Simulation summary

* reaction Mo(PhEt)* + O* → Mo(cyclo[C(CHCH3)CHCHCHCHCH])* + OH* on Mo(321), PhEt: ethylbenzene: harmonic transition-state theory on optB88-vdW//rev-vdW-DF2 (remark: the same calculation in rev-vdW-DF2 missed its lab check on barriers; an adsorbate's ring lies on the surface, and has nearly left its metal) log10(kf/s⁻¹) at 200 °C, per site at unit coverages -4.4, log10(kf/s⁻¹) at 300 °C, per site at unit coverages -1.3, log10(kf/s⁻¹) at 400 °C, per site at unit coverages 0.9